DFT results

Calculations on a complex of sulfur incorporated on the oxygen sublattice and zinc incorporated on the gallium sublattice in β-gallium oxide (in its lowest form at each charge) with DFT (r2SCAN) (remark: not checked against measurements) yield a lowest eigenvalue of the elastic dipole tensor in charge state +1, with the Fermi level at the VBM (positive for lattice expansion) of 5.8 eV, a middle of the three eigenvalues of the elastic dipole P, charge state q = +1, Fermi level pinned at the VBM, P > 0 for expansion of 17.4 eV and a maximum eigenvalue of the elastic dipole tensor P_ij for q = +1 and E_F = E_VBM (positive = expansive) of 20.4 eV. Calculations on a complex of aluminum incorporated on the silicon sublattice and fluorine incorporated on the oxygen sublattice in α-quartz silica (in its lowest form at each charge) with HSEsol (remark: the pair may not be bound; not checked against measurements) yield a lowest eigenvalue of the elastic dipole tensor in charge state -2, with the Fermi level at the VBM (positive for lattice expansion) of -2.9 eV, a middle of the three eigenvalues of the elastic dipole P, charge state q = -2, Fermi level pinned at the VBM, P > 0 for expansion of 3.0 eV and a maximum eigenvalue of the elastic dipole tensor P_ij for q = -2 and E_F = E_VBM (positive = expansive) of 6.2 eV. With DFT (r2SCAN), we obtain for W on Hf's site next to a vacancy of O in HfZrO4 (Pc) (an ordered alloy, in its lowest form at each charge) (remark: not checked against measurements) a lowest eigenvalue of the elastic dipole tensor in charge state +4, with the Fermi level at the VBM (positive for lattice expansion) of -10.4 eV, a middle of the three eigenvalues of the elastic dipole P, charge state q = +4, Fermi level pinned at the VBM, P > 0 for expansion of 1.7 eV and a maximum eigenvalue of the elastic dipole tensor P_ij for q = +4 and E_F = E_VBM (positive = expansive) of 11.4 eV. With DD-r²SCAN, we obtain for a complex of silicon incorporated on the gallium sublattice and hydrogen in an interstitial position in cubic gallium arsenide (in its lowest form at each charge) (remark: the pair may not be bound) a lowest eigenvalue of the elastic dipole tensor in charge state +2, with the Fermi level at the VBM (positive for lattice expansion) of 4.2 eV, a middle of the three eigenvalues of the elastic dipole P, charge state q = +2, Fermi level pinned at the VBM, P > 0 for expansion of 4.4 eV and a maximum eigenvalue of the elastic dipole tensor P_ij for q = +2 and E_F = E_VBM (positive = expansive) of 8.6 eV. Calculations on iron in an interstitial position in B4 zinc oxide (in the lowest form on its migration path) with hybrid DFT (HSE06) (remark: a rival form or path lies close; the supercell may bias an open shell's anisotropy; not checked against measurements) yield a lowest eigenvalue of the elastic dipole tensor in charge state +2, with the Fermi level at the VBM (positive for lattice expansion) of 12.4 eV, a middle of the three eigenvalues of the elastic dipole P, charge state q = +2, Fermi level pinned at the VBM, P > 0 for expansion of 15.6 eV and a maximum eigenvalue of the elastic dipole tensor P_ij for q = +2 and E_F = E_VBM (positive = expansive) of 15.9 eV. Calculations on O on As's site next to a vacancy of Al in zinc-blende AlAs (F-43m) (in its lowest form at each charge) with hybrid DFT (HSE06) (remark: not checked against measurements) yield a lowest eigenvalue of the elastic dipole tensor in charge state -2, with the Fermi level at the VBM (positive for lattice expansion) of -19.2 eV, a middle of the three eigenvalues of the elastic dipole P, charge state q = -2, Fermi level pinned at the VBM, P > 0 for expansion of -19.2 eV and a maximum eigenvalue of the elastic dipole tensor P_ij for q = -2 and E_F = E_VBM (positive = expansive) of -9.9 eV. Calculations on a complex of hafnium incorporated on the yttrium sublattice and silicon incorporated on the yttrium sublattice in cubic yttrium oxide (Ia-3) (in its lowest form at each charge) with DFT (r2SCAN) (remark: the supercell may bias an open shell's anisotropy; not checked against measurements) yield a lowest eigenvalue of the elastic dipole tensor in charge state -1, with the Fermi level at the VBM (positive for lattice expansion) of -10.1 eV, a middle of the three eigenvalues of the elastic dipole P, charge state q = -1, Fermi level pinned at the VBM, P > 0 for expansion of 2.2 eV and a maximum eigenvalue of the elastic dipole tensor P_ij for q = -1 and E_F = E_VBM (positive = expansive) of 3.7 eV. With DFT (r2SCAN), we obtain for a complex of scandium incorporated on the hafnium sublattice and the oxygen vacancy in monoclinic hafnium oxide (in its lowest form at each charge) (remark: not checked against measurements) a lowest eigenvalue of the elastic dipole tensor in charge state +1, with the Fermi level at the VBM (positive for lattice expansion) of -4.7 eV, a middle of the three eigenvalues of the elastic dipole P, charge state q = +1, Fermi level pinned at the VBM, P > 0 for expansion of -0.4 eV and a maximum eigenvalue of the elastic dipole tensor P_ij for q = +1 and E_F = E_VBM (positive = expansive) of 2.2 eV. Calculations on a complex of aluminum incorporated on the zinc sublattice and the sulfur vacancy in zincblende zinc sulfide (in its lowest form at each charge) with hybrid DFT (HSE06) (remark: not checked against measurements) yield a lowest eigenvalue of the elastic dipole tensor in charge state -1, with the Fermi level at the VBM (positive for lattice expansion) of -11.8 eV, a middle of the three eigenvalues of the elastic dipole P, charge state q = -1, Fermi level pinned at the VBM, P > 0 for expansion of -11.1 eV and a maximum eigenvalue of the elastic dipole tensor P_ij for q = -1 and E_F = E_VBM (positive = expansive) of -2.1 eV. With DFT (r2SCAN), we obtain for a complex of a substitutional arsenic atom and a substitutional tellurium atom in silicon-I (in its lowest form at each charge) (remark: the pair may not be bound) a lowest eigenvalue of the elastic dipole tensor in charge state +2, with the Fermi level at the VBM (positive for lattice expansion) of 8.0 eV, a middle of the three eigenvalues of the elastic dipole P, charge state q = +2, Fermi level pinned at the VBM, P > 0 for expansion of 8.0 eV and a maximum eigenvalue of the elastic dipole tensor P_ij for q = +2 and E_F = E_VBM (positive = expansive) of 16.1 eV. Calculations on osmium incorporated on the germanium sublattice in rutile germanium dioxide (P4_2/mnm) (in its lowest form at each charge) with hybrid DFT (HSE06) (remark: the spin is unsure; the supercell may bias an open shell's anisotropy; not checked against measurements) yield a lowest eigenvalue of the elastic dipole tensor in charge state +1, with the Fermi level at the VBM (positive for lattice expansion) of 5.4 eV, a middle of the three eigenvalues of the elastic dipole P, charge state q = +1, Fermi level pinned at the VBM, P > 0 for expansion of 9.0 eV and a maximum eigenvalue of the elastic dipole tensor P_ij for q = +1 and E_F = E_VBM (positive = expansive) of 12.0 eV. Calculations on vanadium (V, which isn't a vacancy) on Si's site next to a vacancy of Si in 4H-SiC (P63mc) (in its lowest form at each charge) with DFT (r2SCAN) (remark: the spin is unsure; not checked against measurements) yield a lowest eigenvalue of the elastic dipole tensor in charge state -3, with the Fermi level at the VBM (positive for lattice expansion) of 6.3 eV, a middle of the three eigenvalues of the elastic dipole P, charge state q = -3, Fermi level pinned at the VBM, P > 0 for expansion of 9.6 eV and a maximum eigenvalue of the elastic dipole tensor P_ij for q = -3 and E_F = E_VBM (positive = expansive) of 13.1 eV.